Simulation summary

compound & case & method & remark & result \\
\hline
the reaction Al(N(CH3)2)Cl2* → Al(N(CH3)2)Cl* + Cl* on Al-terminated Ni2Al3(10-11) & - & RPBE//rev-vdW-DF2 & this method puts whole depositions too far uphill & ΔE of reaction with adsorbates at infinite separation -0.05 eV \\
surface reaction CH$_{3}$CCH$_{2}$* → CH$_{3}$C* + CH$_{2}$* on θ-phase CuAl$_{2}$(101) (Al/Cu termination) & - & RPBE//rev-vdW-DF2 & not checked against measurements & ΔE of reaction with adsorbates at infinite separation 1.02 eV \\
otherwise clean GaAs(111)A-2×2 & reaction C2H5* + H* → C2H6(g) (recombinative desorption) at two bonded surface atoms (Ga-C2H5 and As-H), 1.66 nm² cell & HSE06-D3(BJ)//r2SCAN+rVV10 & not checked against measurements & reaction energy ΔE$_{r}$ to the isolated products -0.36 eV; ΔE$_{rxn}$ (adsorbed products, before desorption) -0.65 eV; desorption energy of the volatile product 0.29 eV \\
CH$_{3}$NCCH$_{2}$(ads) → CH$_{2}$CNCH$_{2}$(ads) + H(ads) on Al/Cu-terminated η2-CuAl(001) in the b < c < a axis setting & - & r2SCAN+rVV10//rev-vdW-DF2 & not checked against measurements & ΔE of reaction with adsorbates at infinite separation 0.60 eV \\
the reaction HCOOH* → HCOO* + H* on Ru(0001) precovered with 2.9 CH2CHCH2 per nm² & 1.02 nm² cell & optB88-vdW//rev-vdW-DF2 & not checked against measurements & ΔE of reaction with adsorbates at infinite separation -1.23 eV \\
ring-opening step cyclo[C(CH$_{2}$C)CHCHCHCH]* -> CHCHCHCHCCH$_{2}$C* on the Ir(100) surface & - & r2SCAN+rVV10//rev-vdW-DF2 & not checked against measurements & ΔE of reaction with adsorbates at infinite separation 0.20 eV \\
reaction Ni(EtCp)2* → Ni(EtCp)* + (EtCp)* on Al-terminated NiAl(100) & - & r2SCAN+rVV10//rev-vdW-DF2 & this method puts whole depositions too far uphill & ΔE of reaction with adsorbates at infinite separation -3.77 eV \\
amorphous Si3N4 with 4.3 NH2 and 4.3 NH per nm² & reaction N-H* + InMe3 → N-InMe2* + CH4 (first ligand exchange), 1.16 nm² cell & r2SCAN+rVV10 & not checked against measurements; its edge-sharing tetrahedra may be unusually reactive; one patch of a glass that a learned potential made & ΔE$_{rxn}$ (separated reactants → separated products) -1.52 eV; E(adsorbed products before desorption) − E(separated reactants) -1.74 eV; energy of desorption of the volatile reaction product 0.22 eV \\